Computed values

## Ba$_{4}$Sr$_{6}$PdPt [Pmmm], 1/1 superlattice
r2SCAN results
average nearest-neighbor distance around Pt (CN = 6): 3.017 Å